DFT results

gas-phase silylation NbH3Cp2 + Si2H6 → NbH2(SiH3)Cp2 + SiH4 / PW6B95-D3(BJ)//ωB97X-D3(BJ) (remark: not checked against measurements) / 298 K activation enthalpy for the singlet channel measured from the separated-reactant asymptote 163.3 kJ mol⁻¹
the gas-phase reaction Hf(N(CH3)2)3Cp + SiH(NH2)3 → HfH(N(CH3)2)3 + Si(NH2)3(cyclo[CHCHCHCHCH]), second reactant: a molecular model of a hydride on nitride; surface modeled: silicon nitride / ωB97M-V//ωB97X-D3(BJ) (remark: not checked against measurements; the saddle lies below the separated products; another of the model's groups binds in the highest saddle, which may lie too low) / 298 K activation enthalpy for the singlet channel measured from the separated-reactant asymptote 125.4 kJ mol⁻¹
exchange reaction AlH(CH3)2(g) + SnCl4(g) → AlH(CH3)Cl(g) + Sn(CH3)Cl3(g) / PW6B95-D3(BJ)//ωB97X-D3(BJ) (remark: not checked against measurements) / 298 K activation enthalpy for the singlet channel measured from the separated-reactant asymptote -10.0 kJ mol⁻¹
gas-phase conversion of SiHF3 to SiH2F2 via protonolysis by H2 with release of HF / r²SCAN-D4//ωB97X-D3(BJ) (remark: the same calculation in ωB97M-V missed its lab check on activation energies) / 298 K activation enthalpy for the singlet channel measured from the separated-reactant asymptote 243.9 kJ mol⁻¹
gas-phase abstraction Cu(dmap)_2 + OH → Cu(CH3N(CH2)CH2CH(CH3)O)(dmap) + H2O, dmap = 1-dimethylamino-2-propoxide, dmap: 1-dimethylamino-2-propoxide / PBE0-D3(BJ)//ωB97X-D3(BJ) (remark: the same calculation in ωB97M-V missed its lab check on activation energies; spin-contaminated) / 298 K activation enthalpy for the singlet channel measured from the separated-reactant asymptote -33.1 kJ mol⁻¹
gas-phase conversion of BCl2CH3 to BCl3 via protonolysis by HCl with release of CH4 / PW6B95-D3(BJ)//ωB97X-D3(BJ) (remark: the same calculation in ωB97M-V missed its lab check on activation energies) / 298 K activation enthalpy for the singlet channel measured from the separated-reactant asymptote 124.7 kJ mol⁻¹
vapor-phase reaction Cp₂WH₂ + SiCl4 ⟶ Cp₂W(H)Cl + SiHCl3 / ωB97M-V//ωB97X-D3(BJ) (remark: not checked against measurements) / 298 K activation enthalpy for the singlet channel measured from the separated-reactant asymptote 147.3 kJ mol⁻¹
the gas-phase ligand exchange Mo(N(CH3)2)4 + Al(CH3)3 → Mo(N(CH3)2)3(CH3) + Al(N(CH3)2)(CH3)2 / PW6B95-D3(BJ)//ωB97X-D3(BJ) (remark: not checked against measurements; the saddle lies below the separated products) / 298 K activation enthalpy for the singlet channel measured from the separated-reactant asymptote -8.6 kJ mol⁻¹
gas-phase insertion pathway from Sn(CH3)4 + SiCl2 to Sn(SiCl2CH3)(CH3)3 / r²SCAN-D4//ωB97X-D3(BJ) (remark: the same calculation in ωB97M-V missed its lab check on activation energies) / 298 K activation enthalpy for the singlet channel measured from the separated-reactant asymptote 27.9 kJ mol⁻¹
exchange reaction MoF5(g) + SiH2Cl2(g) → MoHF4(g) + SiHCl2F(g) / PW6B95-D3(BJ)//ωB97X-D3(BJ) (ωB97X-V for some structures) (remark: not checked against measurements) / ΔH‡(298 K) relative to separated reactants on the doublet surface 29.1 kJ mol⁻¹
gas-phase conversion of Ti(NH2)I3 to Ti(NH2)2I2 via protonolysis by NH3 with release of HI / r²SCAN-D4//ωB97X-D3(BJ) (remark: the same calculation in ωB97M-V missed its lab check on activation energies; the saddle lies below the separated products) / 298 K activation enthalpy for the singlet channel measured from the separated-reactant asymptote 35.2 kJ mol⁻¹
exchange reaction SnH2(CH3)2(g) + BH3(g) → SnH3(CH3)(g) + BH2CH3(g) / PBE0-D3(BJ)//ωB97X-D3(BJ) (remark: not checked against measurements) / 298 K activation enthalpy for the singlet channel measured from the separated-reactant asymptote 14.5 kJ mol⁻¹